Calculated properties

Crystal	Case	Method	Remark	d(C–Ge) in the product (shorter of the two new bonds) [Å]	Final-state C–Ge bond length (longer of the two bonds formed) [Å]
clean Si(001)-(2×1) surface	reaction C2H4(g) → C2H4* (addition to dangling bonds; one C atom bonds to each site) at neighbouring atoms of two dimers in one row (bare Ge and bare Ge), surface cell area 2.36 nm²	r2SCAN+rVV10	a state with two lone dangling bonds may have a lower, spin-polarized form	2.03	2.04